Simulation summary

## amorphous InGaZnO4 surface carrying 6.9 × 10¹⁴ OH/cm², band of the skeletal bend at SiH2 bonded to N and O (mixed with the skeletal bend at C bonded to three C and N; rock of CH3 bonded to C; one mode per cell) at the reacting site before the step O-H* + O-SiH2(NHtBu)* → (O)2SiH2* + tBuNH2 (earlier: SiH2(NHtBu)2 binds at O-H and loses NHtBu as tBuNH2), cell area 1.2 nm²
r2SCAN+rVV10 results
remark: one small patch, and a learned potential made the glass
relative contribution of the named vibration to the band: 32 %

## clean TiN(100), one impact of a neutral 25 eV F atom, at normal incidence onto a 0 K slab, trajectory passing 1.08 Å from N at the top and 1.12 Å from Ti 0.2 Å lower, depths measured from the host's highest atom, positive downward, negative above
r2SCAN molecular dynamics results
remark: one trajectory, not a mean
distance from the impinging particle to its closest neighbor after 0.5 fs of simulation time: 2.92 Å
distance from the impinging particle to its closest neighbor after 4.3 fs of simulation time: 2.35 Å
distance from the impinging particle to its closest neighbor after 8 fs of simulation time: 1.85 Å
distance from the impinging particle to its closest neighbor after 11.9 fs of simulation time: 1.46 Å
distance from the impinging particle to its closest neighbor after 14.8 fs of simulation time: 1.30 Å
distance from the impinging particle to its closest neighbor after 18.8 fs of simulation time: 1.54 Å